First-principles data

- cubic Rb2HgTe (Fm-3m): DD-PBE0 computed band gap 2.73 eV
- tetragonal MgCd2ZnS4 (P-42m), using the MgCd2ZnSe4 cell parameters: hybrid DFT (HSE06) computed band gap 2.38 eV
- trigonal In4Al2N5As (P3m1): mTASK computed band gap 0.00 eV
- rock-salt ScSe (Fm-3m), +1.5% biaxial strain in the (110) plane, other dimensions held: DFT (PBEsol) computed band gap 0.00 eV
- tetragonal CaRu2SiGe (I4mm), using the CaCo2SiGe cell parameters: LAK computed band gap 0.00 eV
- H5NBr2 (Imm2), at 6 GPa: r2SCAN+D3(BJ) computed band gap 5.35 eV
- BaHBrCl (Pm): N12 computed band gap 5.26 eV
- alpha-cristobalite germanium(IV) oxide (P4_12_12), +3% (110) biaxial strain: DFT-LDA computed band gap 3.65 eV; vs experimental value: unstrained GeO2 (rutile, P42/mnm): band gap 4.6 eV
- rhombohedral Cd2Zn5S4Se3 (R3m): SOGGA computed band gap 0.61 eV
- β-disodium disulfide, +3% (0001) biaxial strain: PBE0@PBE computed band gap 3.20 eV
- orthorhombic BaAg2SiSe4 (I222): DFT (r2SCAN) computed band gap 0.83 eV; vs experimental value: BaAg2SiSe4 (tetragonal, I-42m): band gap 1.83 eV
- tetragonal zinc selenate (I4_1/a), using the ZnMoO4 cell parameters: hybrid DFT (HSE06) computed band gap 3.53 eV